At the DFT (PBEsol) level, Na$_4$Br$_3$Cl (Pm$\bar{3}$m, No. 221) shows a Hill shear modulus of 12.90 GPa, a Hill-averaged Young's modulus of 32.54 GPa, an ω$_{max}$(Γ) of the simulation cell of 160.8 cm⁻¹, a ΔH$_{mix}$ relative to NaBr (Fm$\bar{3}$m) and NaCl (Fm$\bar{3}$m) of 8.379 meV per atom, a Poisson's ratio ν$_H$ in the Hill approximation of 0.262 and a longitudinal wave speed c$_L$ in a polycrystal of 3.616 km/s.
According to DFT-LDA, neutral antisite Ta on the Nb sublattice (Ta$_{Nb}$) in NbTa$_3$ (Fm$\bar{3}$m, No. 225) (32-atom host supercell) has an electronic DOS in a window of about ±0.4 eV centered on the Fermi energy of 1.277 states/eV per atom.
According to HSE06@PBE, a (001)-oriented surface of galena (lead sulfide) (Fm$\bar{3}$m, No. 225) (9.0 Å thick layer) has a calculated smallest direct gap of 1.464 eV. Measurements on bulk PbS (rocksalt, Fm-3m) find a smallest direct gap of 0.41 eV (300 K).
At the DFT (PBE) level, the (010) NiCoB$_2$ surface (Amm2, No. 38) (7.2 Å thick layer) shows an electronic DOS in a window of about ±0.2 eV centered on the Fermi energy of 0.590 states/eV per atom.